Formula; Space group; Functional; Remark; B0 [GPa]
CaPd2P2; P4/mmm; PBEsol; -; 119
VNbWC3; I4mm; PET-MAD-S 1.6 (machine-learned potential); -; 270
CaPdPtGa2; I-4m2; PBEsol; -; 98
ordered Sr0.5Ca1.5Zn; P4mm; HSE06; -; 23
HfZr4WN6; P3m1; PBEsol; -; 281
CsRbHgGeSe4; I222; PBEsol; -; 21
AuPd2In3; P4/mmm; PBEsol; -; 121
In4NSb2As; Pm; SevenNet-l3i5 (machine-learned potential); -; 42
K2CsNbO4; I-4; PBEsol; -; 32
SrLaAg2Ge2; P-3m1; PBEsol; doubtful: it relaxed to a cell whose proportions differ from the given one's by over 8%; 60
CaSn2Se3; P-3m1; PET-OMAD-S (machine-learned potential); -; 54
ZnAlBTe4; I-4; SevenNet-0 (machine-learned potential); -; 32